DFT results

## amorphous Si2N2O, Ru on Si's site, mean over sites
HSE06 hybrid DFT results
remark: this method missed its lab check in oxides; a learned potential made the glass; only 1 of 6 sites gave a value
ε$_{vert}$(+1→+2) − E$_{VBM}$: -1.13 eV
unrelaxed charge transition level, energy below E$_{CBM}$, +1 → +2 in the +1 geometry: 5.75 eV